DFT results

With r2SCAN, we obtain for CuLi2CsF5 (space group C2/c) (remark: the magnetic order is undecided) a largest atomic moment of 0.76 μB, a magnetisation of 0.08 T and a lead of parallel spins over the best other order of 0.0 meV per magnetic atom.

Calculations on CrScB4 (space group Cmmm) with PBE yield a largest atomic moment of 0.80 μB, a magnetisation of 0.00 T, a size of the spin polarisation at Fermi level of 0.0 % and a lead of parallel spins over the best other order of -35.7 meV per magnetic atom.

Calculations on GaCo4Fe5 (space group P6_3/mmc) with r2SCAN yield a largest atomic moment of 3.05 μB, a magnetisation of 0.00 T, a size of the spin polarisation at Fermi level of 0.0 % and a lead of parallel spins over the best other order of -8 meV per magnetic atom.

With r²SCAN+U+rVV10, we obtain for Mn5K2Cl12 (space group C2/m) (remark: the magnetic order is undecided) a largest atomic moment of 4.49 μB, a magnetisation of 0.00 T and a lead of parallel spins over the best other order of 0.0 meV per magnetic atom.